Simulation summary

LaIrSb2 (P4/nmm) / phonons alone in r²SCAN, at 300 K / electron mean free path λ at 300 K (r2SCAN) 6.4 nm
cubic perovskite BaNbO3 (Pm-3m) / phonons alone in r²SCAN, at 300 K / electron mean free path λ at 300 K (r2SCAN) 16.0 nm
YCuSi (P-6m2) / phonons alone in r²SCAN, at 300 K / electron mean free path λ at 300 K (r2SCAN) 6.7 nm
TaNbC (P3m1) / phonons alone in r²SCAN, at 300 K / electron mean free path λ at 300 K (r2SCAN) 14.9 nm
ZrGeAs (P4/nmm) / phonons alone in r²SCAN, at 300 K / electron mean free path λ at 300 K (r2SCAN) 8.7 nm
Ca2Pt3 (Immm) / phonons alone in r²SCAN, at 300 K / electron mean free path λ at 300 K (r2SCAN) 20.9 nm
ZrAs (P63/mmc) / phonons alone in r²SCAN, at 300 K / electron mean free path λ at 300 K (r2SCAN) 3.8 nm
ZrNbGe (I4/mmm) / phonons alone in r²SCAN, at 300 K / electron mean free path λ at 300 K (r2SCAN) 8.8 nm
Pd3In (P6_3/mmc) / phonons alone in r²SCAN, at 300 K / electron mean free path λ at 300 K (r2SCAN) 15.3 nm
Lu3ScSb2 (P-4m2) / phonons alone in r²SCAN, at 300 K / electron mean free path λ at 300 K (r2SCAN) 4.8 nm
Sr4InGe3 (Pmm2) / phonons alone in r²SCAN, at 300 K / electron mean free path λ at 300 K (r2SCAN) 13.1 nm
LaThBe2Si2 (P-3m1) / phonons alone in r²SCAN, at 300 K / electron mean free path λ at 300 K (r2SCAN) 6.8 nm
CeCoSi (P-62m) / phonons alone in r²SCAN, at 300 K / electron mean free path λ at 300 K (r2SCAN) 4.1 nm
NaOs2P2 (I4/mmm) / phonons alone in r²SCAN, at 300 K / electron mean free path λ at 300 K (r2SCAN) 4.5 nm
LaPtSi3 (I4mm) / phonons alone in r²SCAN, at 300 K / electron mean free path λ at 300 K (r2SCAN) 9.5 nm
Sc2TlC (P6_3/mmc) / phonons alone in r²SCAN, at 300 K / electron mean free path λ at 300 K (r2SCAN) 23.9 nm
LiNi3Sn2 (P6/mmm) / phonons alone in r²SCAN, at 300 K / electron mean free path λ at 300 K (r2SCAN) 14.9 nm
YNi2Zn3 (P6/mmm) / phonons alone in r²SCAN, at 300 K / electron mean free path λ at 300 K (r2SCAN) 7.8 nm
Li2PtH2 (I4/mmm) / phonons alone in r²SCAN, at 300 K / electron mean free path λ at 300 K (r2SCAN) 35.2 nm
ZrRuSb (F-43m) / phonons alone in r²SCAN, at 300 K / electron mean free path λ at 300 K (r2SCAN) 1.7 nm
HfTiSi2 (Amm2) / phonons alone in r²SCAN, at 300 K / electron mean free path λ at 300 K (r2SCAN) 16.0 nm
Au2Cd (Immm) / phonons alone in r²SCAN, at 300 K / electron mean free path λ at 300 K (r2SCAN) 12.8 nm
NaSrCu2P2 (P-3m1) / phonons alone in r²SCAN, at 300 K / electron mean free path λ at 300 K (r2SCAN) 19.1 nm
ScBe5 (P6/mmm) / phonons alone in r²SCAN, at 300 K / electron mean free path λ at 300 K (r2SCAN) 13.5 nm